Hf2TaC2N(11-20) surface [P3m1], thickness t = 9.6 Å
functional: HSE06 hybrid DFT
work function φ: 3.26 eV

Ag2Cu3Al(001) surface [P2/m], thickness t = 13.1 Å
functional: HSE12
work function φ: 4.65 eV

MnP-type RhSb(001) surface, thickness t = 15.8 Å
functional: r²SCAN+SOC
work function φ: 4.67 eV

BaIr(10-10) surface [P63/mmc], thickness t = 11.3 Å
functional: DFT (PBEsol)
remark: doubtful: the cells may differ in a second way, such as a distortion that only some of them made, so their differences needn't come from the stated change
work function φ: 2.93 eV

BaCuAlSi2 [I-4m2], (100) surface, 6.5 Å film
functional: DFT (PBEsol)
work function φ: 3.70 eV

CoPd2(001) surface [I4/mmm], thickness t = 11.1 Å
functional: r2SCAN meta-GGA
work function φ: 4.69 eV

Zr6N2O(001) surface [Pnnm], thickness t = 9.7 Å
functional: DFT (PBEsol)
work function φ: 3.06 eV

MgV2Rh3(110) surface [P4/mmm], thickness t = 8.0 Å
functional: r2SCAN meta-GGA
work function φ: 4.50 eV

CrAl(110) surface [Imma], thickness t = 3.7 Å
functional: HSE06 hybrid DFT
work function φ: 3.98 eV

CaNbRh2, (110)-oriented film, thickness: approx. 9 Å, indexing: ordered cell
functional: r2SCAN meta-GGA
work function φ: 3.57 eV

BaGa3, (10-11) film, about 7 Å thick, with Ge for the outermost Ga
functional: r2SCAN meta-GGA
work function φ: 3.43 eV

MgIrP [P21/c], (010) surface, 7.7 Å film
functional: HSE06 hybrid DFT
work function φ: 4.33 eV

iron tetranitride(110) surface [P-1], thickness t = 7.1 Å
functional: DFT-LDA
work function φ: 5.63 eV

tantalum dihydride(111) surface [Fm-3m], thickness t = 5.2 Å
functional: r²SCAN+SOC
work function φ: 4.25 eV

ScZrBi(100) surface [P4/nmm], thickness t = 10.6 Å
functional: SCAN+rVV10
work function φ: 3.82 eV

Pt2Ni5(001) surface [C2/m], thickness t = 17.0 Å
functional: HSE06 hybrid DFT
remark: doubtful
work function φ: 4.13 eV